First-principles data

According to PET-OMat-S (machine-learned potential), NiPdSn8 (C222) has a ΔE$_f$ of -0.2 eV atom⁻¹.